Simulation summary

Au2CdSiS4 (#121) by r²SCAN (remark: doubtful) -> hole effective mass (harmonic mean over directions) 0.280 m_0
Sr2Li2MgO2Se2 (#139) by r²SCAN -> hole effective mass (harmonic mean over directions) 0.672 m_0
InGaSe3 (#11) by optB88-vdW -> hole effective mass (harmonic mean over directions) 0.590 m_0
Al5P2AsBi2 (I-4m2) by LDA (remark: doubtful) -> hole effective mass (harmonic mean over directions) 0.190 m_0
ordered Sn0.125Si0.875C (#115) by GGA-PBEsol (remark: doubtful) -> hole effective mass (harmonic mean over directions) 0.854 m_0
InGaAl3Sb5 (#44) by rVV10 -> hole effective mass (harmonic mean over directions) 0.091 m_0
Sr2SeI2 (#164) by rVV10 -> hole effective mass (harmonic mean over directions) 0.585 m_0, isotropic shear modulus μ (Hill approximation) 10.58 GPa, Young's modulus (Voigt–Reuss–Hill average) 27.21 GPa, C11 40.88 GPa, C12 13.88 GPa
Pb2MgI6 (#162) by r2SCAN+D3(BJ) -> hole effective mass (harmonic mean over directions) 0.646 m_0
K3AuC4N4 (R3c) by GGA-PBEsol (remark: doubtful) -> hole effective mass (harmonic mean over directions) 8.500 m_0
AgBC4P2N2 (Cmm2) by PBEsol+D3(BJ) -> hole effective mass (harmonic mean over directions) 1.820 m_0
In2S2BrI (#8) by rVV10 (remark: doubtful) -> hole effective mass (harmonic mean over directions) 0.634 m_0
CsLi2AsBr6 (#148) by r²SCAN -> hole effective mass (harmonic mean over directions) 2.568 m_0